DFT results

The reaction Hf(NMe2)4 → HfC8H24N4(H)* (in which the surface's O-H bond parts, with what it took from the surface in brackets; Hf(NMe2)4 = tetrakis(dimethylamido)hafnium) at a full inhibitor layer of CF3C2H4SH (bound by CF3C2H4SH + OH* → C3H4SF3* + H2O; 3.3 per nm²) on amorphous HfO₂ with 6.7×10¹⁴ OH/cm² (supercell area of 1.19 nm²) was studied in optB88-vdW//r2SCAN+rVV10 (remark: not checked against measurements; from a constrained structure, not a true saddle; one patch of a glass that a learned potential made), where its ETS relative to the separated reactants equals -0.76 eV and its activation barrier from the adsorbed state equals 0.30 eV.